At the r²SCAN with semicore states level, an In atom (bonded to 5 O at 2.11 to 2.22 Å) in amorphous indium gallium zinc oxide with an atomic ratio of In:Ga:Zn = 1:4:1 (defect-free, melt-quenched sample 7) (remark: such values missed their lab check, which had only other elements; a learned potential made the glass) shows a ¹¹⁵In quadrupole coupling C_Q (eQV_zz/h) of 299 MHz. According to LAK on r²SCAN geometries, an In atom (with a share of the trapped electrons; neighbours O at 2.09, 2.27, 2.30 and 2.61 Å; nearest metal In at 2.80 Å; 1.85 Å from the defect) at an O vacancy (charge 0; the missing O was bonded to 3 In; nearest metals In at 1.9 Å, In at 2.0 Å, In at 2.3 Å, In at 2.5 Å and In at 3.4 Å) in non-crystalline In2O3 (remark: such values missed their lab check, which had only other elements; a learned potential made the glass; it may ionize in a larger cell; includes a lasting rearrangement of the glass) has a ¹¹⁵In quadrupole coupling C_Q (eQV_zz/h) of -456 MHz and a quadrupolar asymmetry of 0.26. According to HSE06 on r²SCAN geometries, an In atom (bonded to 5 O and 1 H; to 5 O without the defect; 2.24 Å from the defect) at an O vacancy with one H 4.1 Å away (charge -1; as H on metal; the missing O was bonded to 2 Ga and 1 Zn; the metals nearest to the vacant site are In at 2.0 Å, In at 2.1 Å, In at 2.4 Å, Ga at 2.8 Å and Ga at 3.5 Å) in non-crystalline InGaZnO4 (remark: such values missed their lab check, which had only other elements; a learned potential made the glass; it may ionize in a larger cell; metals trap two of the electrons, and in HSE06 such forms are almost never as stable as charge +1) has a ¹¹⁵In quadrupole coupling C_Q (eQV_zz/h) of -178 MHz. At the HSE06 on r²SCAN geometries level, an In atom (bonded to 6 O; 3.26 Å from the defect) at interstitial H (charge +1; as a hydroxyl; nearest metals Ga at 2.4 Å, Ga at 2.5 Å, In at 2.6 Å, Ga at 2.9 Å and In at 3.3 Å) in amorphous ternary oxide containing indium and gallium in a mole ratio of 1 to 2 (remark: such values missed their lab check, which had only other elements; a learned potential made the glass; includes a lasting rearrangement of the glass) shows a ¹¹⁵In quadrupole coupling C_Q (eQV_zz/h) of 166 MHz. At the r2SCAN level, an In atom (bonded to 6 O; 2.50 Å from the defect) at interstitial H (charge +1; as a hydroxyl; nearest metals Zn at 2.3 Å, In at 2.5 Å, In at 2.5 Å, In at 2.7 Å and In at 2.8 Å) in amorphous ternary oxide containing indium and zinc in a mole ratio of 1 to 3 (remark: such values missed their lab check, which had only other elements; a learned potential made the glass) shows a ¹¹⁵In quadrupole coupling C_Q (eQV_zz/h) of 151 MHz and a quadrupolar asymmetry of 0.24. At the r²SCAN with semicore states level, an In atom (bonded to 7 O at 2.09 to 2.50 Å) in amorphous indium gallium zinc oxide with an atomic ratio of In:Ga:Zn = 4:1:1 (defect-free, melt-quenched sample 6) (remark: such values missed their lab check, which had only other elements; a learned potential made the glass) shows a ¹¹⁵In quadrupole coupling C_Q (eQV_zz/h) of -250 MHz. At the LAK on r²SCAN geometries level, an In atom (bonded to 4 O; to 5 O without the defect; 2.84 Å from the defect) at an O vacancy (charge 0; the missing O was bonded to 1 In and 3 Zn; nearest metals Zn at 1.5 Å, Zn at 1.7 Å, Zn at 1.8 Å, In at 2.8 Å and In at 2.9 Å) in amorphous In-Zn oxide (In:Zn = 1:2) (remark: such values missed their lab check, which had only other elements; a learned potential made the glass; the sign means little, as η is near 1) shows a ¹¹⁵In quadrupole coupling C_Q (eQV_zz/h) of -88 MHz. According to LAK on r²SCAN geometries, an In atom (bonded to 5 O; to 6 O without the defect; 3.85 Å from the defect) at interstitial H (charge +1; as a hydroxyl; nearest metals Ga at 2.3 Å, Zn at 2.5 Å, Ga at 2.7 Å, In at 2.7 Å and Ga at 3.0 Å) in amorphous indium gallium zinc oxide with an atomic ratio of In:Ga:Zn = 3:2:1 (remark: such values missed their lab check, which had only other elements; a learned potential made the glass) has a ¹¹⁵In quadrupole coupling C_Q (eQV_zz/h) of 141 MHz. According to r²SCAN with semicore states, an In atom (bonded to 5 O at 2.04 to 2.16 Å) in amorphous ternary oxide containing indium and gallium in a mole ratio of 2 to 1 (defect-free, melt-quenched sample 3) (remark: such values missed their lab check, which had only other elements; a learned potential made the glass) has a ¹¹⁵In quadrupole coupling C_Q (eQV_zz/h) of 379 MHz. According to LAK on r²SCAN geometries, an In atom (bonded to 5 O; 3.67 Å from the defect) at an O vacancy with one H 3.6 Å away (charge -1; as H on metal; the missing O was bonded to 1 In and 3 Zn; the metals nearest to the vacant site are In at 2.0 Å, Zn at 2.1 Å, In at 2.4 Å, In at 2.6 Å and Zn at 3.1 Å) in amorphous ternary oxide containing indium and zinc in a mole ratio of 1 to 1 (remark: such values missed their lab check, which had only other elements; a learned potential made the glass; it may ionize in a larger cell; metals trap two of the electrons, and in HSE06 such forms are almost never as stable as charge +1) has a ¹¹⁵In quadrupole coupling C_Q (eQV_zz/h) of -171 MHz. At the HSE06 on r²SCAN geometries level, an In atom (bonded to 5 O; to 6 O without the defect; 3.40 Å from the defect) at interstitial H (charge -1; as a hydroxyl; nearest metals Zn at 2.6 Å, In at 2.7 Å, Ga at 2.8 Å, In at 2.9 Å and In at 2.9 Å) in amorphous indium gallium zinc oxide with an atomic ratio of In:Ga:Zn = 5:1:6 (remark: such values missed their lab check, which had only other elements; a learned potential made the glass; it may ionize in a larger cell; metals trap two of the electrons, and in HSE06 such forms are almost never as stable as charge +1) shows a ¹¹⁵In quadrupole coupling C_Q (eQV_zz/h) of 246 MHz. At the r2SCAN level, an In atom (bonded to 5 O; 3.56 Å from the defect) at interstitial H (charge +1; as a hydroxyl; nearest metals In at 2.6 Å, In at 2.6 Å, In at 2.6 Å, In at 2.7 Å and Zn at 2.8 Å) in amorphous ternary oxide containing indium and zinc in a mole ratio of 2 to 1 (remark: such values missed their lab check, which had only other elements; a learned potential made the glass; includes a lasting rearrangement of the glass) shows a ¹¹⁵In quadrupole coupling C_Q (eQV_zz/h) of 170 MHz and a quadrupolar asymmetry of 0.75. At the LAK on r²SCAN geometries level, an In atom (bonded to 6 O; to 5 O without the defect; 3.56 Å from the defect) at an O vacancy with one H 3.4 Å away (charge -1; as H on metal; the missing O was bonded to 2 In, 1 Ga and 1 Zn; the metals nearest to the vacant site are In at 1.5 Å, In at 1.8 Å, In at 2.6 Å, In at 2.8 Å and Ga at 3.4 Å) in amorphous indium gallium zinc oxide with an atomic ratio of In:Ga:Zn = 2:3:1 (remark: such values missed their lab check, which had only other elements; a learned potential made the glass; metals trap two of the electrons, and in HSE06 such forms are almost never as stable as charge +1) shows a ¹¹⁵In quadrupole coupling C_Q (eQV_zz/h) of 169 MHz. According to HSE06 on r²SCAN geometries, an In atom (with a share of the trapped electrons; neighbours O at 2.15, 2.19, 2.25, 2.29 and 2.37 Å; nearest metal Zn at 2.88 Å; 2.88 Å from the defect) at interstitial H (charge -1; as a hydroxyl; nearest metals Zn at 2.5 Å, In at 2.7 Å, In at 2.9 Å, In at 2.9 Å and In at 3.1 Å) in amorphous ternary oxide containing indium and zinc in a mole ratio of 5 to 1 (remark: such values missed their lab check, which had only other elements; a learned potential made the glass; it may ionize in a larger cell; metals trap two of the electrons, and in HSE06 such forms are almost never as stable as charge +1; includes a lasting rearrangement of the glass) has a ¹¹⁵In quadrupole coupling C_Q (eQV_zz/h) of -183 MHz and a quadrupolar asymmetry of 0.46. According to LAK on r²SCAN geometries, an In atom (with a share of the trapped electrons; neighbours O at 2.16, 2.18, 2.23 and 2.28 Å; nearest metal Ga at 2.86 Å; 2.08 Å from the defect) at an O vacancy holding one H (charge -1; as H on metal; the missing O was bonded to 2 In, 1 Ga and 1 Zn; nearest metals Ga at 1.8 Å, In at 2.1 Å, In at 2.2 Å, Zn at 2.2 Å and In at 3.5 Å) in amorphous indium gallium zinc oxide with an atomic ratio of In:Ga:Zn = 5:1:3 (remark: such values missed their lab check, which had only other elements; a learned potential made the glass; it may ionize in a larger cell; metals trap two of the electrons, and in HSE06 such forms are almost never as stable as charge +1; the sign means little, as η is near 1) has a ¹¹⁵In quadrupole coupling C_Q (eQV_zz/h) of -260 MHz and a quadrupolar asymmetry of 0.93. At the r2SCAN level, an In atom (bonded to 6 O; 3.87 Å from the defect) at interstitial H (charge -1; as H on metal; nearest metals Zn at 1.6 Å, Zn at 1.8 Å, Zn at 2.2 Å, Zn at 3.3 Å and Zn at 3.3 Å) in amorphous ternary oxide containing indium and zinc in a mole ratio of 1 to 5 (remark: such values missed their lab check, which had only other elements; a learned potential made the glass; usually not the lowest form at this charge; includes a lasting rearrangement of the glass) shows a ¹¹⁵In quadrupole coupling C_Q (eQV_zz/h) of 106 MHz and a quadrupolar asymmetry of 0.66.